Ca2CdTeO6 (space group R3) by DFT (PBEsol) → Hill shear modulus 42.61 GPa, VRH Young's modulus 113.7 GPa, elastic stiffness c11 210.1 GPa, elastic stiffness c12 116.5 GPa, elastic stiffness c13 74.78 GPa
SrCu4P2 (space group R-3m) by PET-OMat-S (machine-learned potential) → Hill shear modulus 32.22 GPa, VRH Young's modulus 86.33 GPa, elastic stiffness c11 170.7 GPa, elastic stiffness c12 74.33 GPa, elastic stiffness c13 45.16 GPa, elastic stiffness c33 145.4 GPa
ScAl2B6 (space group P6/mmm) by PET-OMat-S (machine-learned potential) → Hill shear modulus 142.0 GPa, VRH Young's modulus 346.7 GPa, elastic stiffness c11 566.3 GPa, elastic stiffness c12 110.5 GPa, elastic stiffness c13 34.20 GPa, elastic stiffness c33 411.9 GPa
MgZn3Sn4As8 (space group P1) by PET-OMat-S (machine-learned potential) → Hill shear modulus 26.92 GPa, VRH Young's modulus 68.15 GPa, ν (Hill average) 0.266, longitudinal acoustic velocity (polycrystalline average) 4.114 km/s, polycrystalline transverse sound velocity 2.323 km/s, Debye temperature from elastic constants 256.6 K
Ti3AgN (space group P63/mmc) by PET-OMat-S (machine-learned potential) → Hill shear modulus 56.34 GPa, VRH Young's modulus 148.2 GPa, elastic stiffness c11 229.5 GPa, elastic stiffness c12 87.59 GPa, elastic stiffness c13 78.45 GPa, elastic stiffness c33 259.0 GPa
Y4Au3Li (space group P4/mmm) by PET-MAD-S 1.6 (machine-learned potential) → Hill shear modulus 27.27 GPa, VRH Young's modulus 71.61 GPa, elastic stiffness c11 108.3 GPa, elastic stiffness c12 51.02 GPa, elastic stiffness c13 43.02 GPa, elastic stiffness c33 88.33 GPa
YScAs2 (space group R-3m) by PET-OMAD-S (machine-learned potential) → Hill shear modulus 51.62 GPa, VRH Young's modulus 128.5 GPa, elastic stiffness c11 148.6 GPa, elastic stiffness c12 45.58 GPa, elastic stiffness c13 58.28 GPa, elastic stiffness c33 133.7 GPa
Rb3WO3F3 (space group R3) by DFT (PBEsol) → Hill shear modulus 12.78 GPa, VRH Young's modulus 33.89 GPa, elastic stiffness c11 55.31 GPa, elastic stiffness c12 30.20 GPa, elastic stiffness c13 24.79 GPa
NaLiSeO4 (space group I-4) by SevenNet-0 (machine-learned potential) → Hill shear modulus 11.14 GPa, VRH Young's modulus 29.85 GPa, elastic stiffness c11 45.83 GPa, elastic stiffness c12 22.86 GPa, elastic stiffness c13 26.14 GPa, elastic stiffness c33 37.91 GPa
Hg3Zn2S5 (space group Imm2) by Stillinger-Weber (force field) → Hill shear modulus 22.02 GPa, VRH Young's modulus 60.05 GPa, ν (Hill average) 0.363, longitudinal acoustic velocity (polycrystalline average) 3.978 km/s, polycrystalline transverse sound velocity 1.842 km/s, Debye temperature from elastic constants 217.7 K
Cs2PuBrCl5 (space group Cm) by PET-OMat-S (machine-learned potential) → Hill shear modulus 3.52 GPa, VRH Young's modulus 9.34 GPa, maximum phonon frequency at Γ (simulation cell) 272.7 1/cm, mixing enthalpy with respect to P-3m1 Cs2PuCl6 and P-3m1 Cs2PuBr6 1.578 meV atom⁻¹, ν (Hill average) 0.326, longitudinal acoustic velocity (polycrystalline average) 1.871 km/s
Ti2MoGa (space group P4/mmm) by PET-OMAD-S (machine-learned potential) → Hill shear modulus 54.51 GPa, VRH Young's modulus 144.8 GPa, elastic stiffness c11 204.6 GPa, elastic stiffness c12 130.0 GPa, elastic stiffness c13 99.04 GPa, elastic stiffness c33 201.8 GPa
NaIrS2 (space group P63/mmc) by PET-OMAD-S (machine-learned potential) → Hill shear modulus 32.23 GPa, VRH Young's modulus 84.73 GPa, elastic stiffness c11 179.7 GPa, elastic stiffness c12 62.41 GPa, elastic stiffness c13 39.19 GPa, elastic stiffness c33 90.94 GPa
MgAg2SiSe4 (space group I-4) by DFT (PBEsol) → Hill shear modulus 14.93 GPa, VRH Young's modulus 41.14 GPa, elastic stiffness c11 69.95 GPa, elastic stiffness c12 49.82 GPa, elastic stiffness c13 49.70 GPa
K3P (space group P63/mmc) by DFT (PBEsol) → Hill shear modulus 6.96 GPa, VRH Young's modulus 18.17 GPa, elastic stiffness c11 26.39 GPa, elastic stiffness c12 14.97 GPa, elastic stiffness c13 5.32 GPa
Cd3Hg2S4Se (space group R3m) by DFT (PBEsol) → Hill shear modulus 16.31 GPa, VRH Young's modulus 44.80 GPa, elastic stiffness c11 86.54 GPa, elastic stiffness c12 47.86 GPa, elastic stiffness c13 42.15 GPa, elastic stiffness c33 91.73 GPa
Cs4BaSr3Bi4 (space group I-42m) by PBE0+SOC → Hill shear modulus 6.29 GPa, VRH Young's modulus 16.30 GPa, maximum phonon frequency at Γ (simulation cell) 131.5 1/cm, mixing enthalpy with respect to P4/nmm CsSrBi and P4/nmm CsBaBi 2.838 meV atom⁻¹, ν (Hill average) 0.295, longitudinal acoustic velocity (polycrystalline average) 2.145 km/s
BaGaGeF (space group P4/nmm) by SevenNet-0 (machine-learned potential) → Hill shear modulus 13.45 GPa, VRH Young's modulus 36.45 GPa, elastic stiffness c11 72.44 GPa, elastic stiffness c12 33.31 GPa, elastic stiffness c13 35.23 GPa, elastic stiffness c33 41.67 GPa
InGa5P6 (space group P31m) by PET-OMAD-S (machine-learned potential) → Hill shear modulus 41.54 GPa, VRH Young's modulus 105.4 GPa, elastic stiffness c11 133.3 GPa, elastic stiffness c12 54.35 GPa, elastic stiffness c13 36.95 GPa, elastic stiffness c33 159.5 GPa
Sc3NiAu2 (space group P4/mmm) by PET-OMat-S (machine-learned potential) → Hill shear modulus 36.03 GPa, VRH Young's modulus 96.88 GPa, elastic stiffness c11 134.7 GPa, elastic stiffness c12 84.90 GPa, elastic stiffness c13 88.82 GPa, elastic stiffness c33 140.9 GPa
Sr3Sc2O5Te (space group P4/mmm) by DFT (PBEsol) → Hill shear modulus 47.75 GPa, VRH Young's modulus 121.4 GPa, elastic stiffness c11 174.2 GPa, elastic stiffness c12 98.28 GPa, elastic stiffness c13 46.34 GPa
LaYH4 (space group P4/mmm), 1 + 1 superlattice by SevenNet-l3i5 (machine-learned potential) → Hill shear modulus 26.43 GPa, VRH Young's modulus 70.60 GPa, ν (Hill average) 0.336, longitudinal acoustic velocity (polycrystalline average) 4.719 km/s, polycrystalline transverse sound velocity 2.348 km/s, Debye temperature from elastic constants 330.4 K
Ga3AlBP5 (space group R3m) by PET-MAD-S 1.6+D3(BJ) (machine-learned potential) → Hill shear modulus 58.36 GPa, VRH Young's modulus 145.2 GPa, elastic stiffness c11 172.8 GPa, elastic stiffness c12 55.55 GPa, elastic stiffness c13 45.10 GPa, elastic stiffness c33 214.1 GPa
NiGeF6 (space group R-3) by DFT (r2SCAN) → Hill shear modulus 41.21 GPa, VRH Young's modulus 93.21 GPa, maximum spin magnetic moment on a single atom 1.781 μB, ν (Hill average) 0.131, longitudinal acoustic velocity (polycrystalline average) 4.670 km/s, polycrystalline transverse sound velocity 3.043 km/s
Hf4PdHg (space group P4/mmm) by SevenNet-l3i5 (machine-learned potential) → Hill shear modulus 20.79 GPa, VRH Young's modulus 59.04 GPa, elastic stiffness c11 147.5 GPa, elastic stiffness c12 108.3 GPa, elastic stiffness c13 117.9 GPa, elastic stiffness c33 127.1 GPa
Be2CdZnO4 (space group P3m1) by DFT (PBEsol) → Hill shear modulus 43.40 GPa, VRH Young's modulus 118.5 GPa, elastic stiffness c11 189.0 GPa, elastic stiffness c12 96.56 GPa, elastic stiffness c13 105.9 GPa
Ba2Ag3P (space group Pmm2) by PET-OMat-S (machine-learned potential) → Hill shear modulus 15.59 GPa, VRH Young's modulus 41.34 GPa, ν (Hill average) 0.326, longitudinal acoustic velocity (polycrystalline average) 3.168 km/s, polycrystalline transverse sound velocity 1.609 km/s, Debye temperature from elastic constants 174.9 K
InAl5P3N3 (space group P3m1) by PET-MAD-S 1.6 (machine-learned potential) → Hill shear modulus 54.28 GPa, VRH Young's modulus 139.8 GPa, elastic stiffness c11 178.0 GPa, elastic stiffness c12 59.20 GPa, elastic stiffness c13 68.13 GPa, elastic stiffness c33 256.0 GPa
MgPtO3 (space group R3c) by MACE-MPA-0 (machine-learned potential) → Hill shear modulus 72.57 GPa, VRH Young's modulus 191.3 GPa, elastic stiffness c11 270.7 GPa, elastic stiffness c12 133.3 GPa, elastic stiffness c13 135.1 GPa, elastic stiffness c33 234.7 GPa
CaOBr (space group C2/m) by DFT (PBEsol) → Hill shear modulus 7.00 GPa, VRH Young's modulus 17.97 GPa, ν (Hill average) 0.284, longitudinal acoustic velocity (polycrystalline average) 2.602 km/s, polycrystalline transverse sound velocity 1.430 km/s
HfIn6 (space group Fm-3m) by MACE-MPA-0 (machine-learned potential) → Hill shear modulus 26.88 GPa, VRH Young's modulus 69.86 GPa, elastic stiffness c11 86.71 GPa, elastic stiffness c12 43.71 GPa, elastic stiffness c44 31.21 GPa, ν (Hill average) 0.299
BeCuGe2As4 (space group I-42m) by PET-OMat-S (machine-learned potential) → Hill shear modulus 28.18 GPa, VRH Young's modulus 74.00 GPa, elastic stiffness c11 93.60 GPa, elastic stiffness c12 54.25 GPa, elastic stiffness c13 53.76 GPa, elastic stiffness c33 83.77 GPa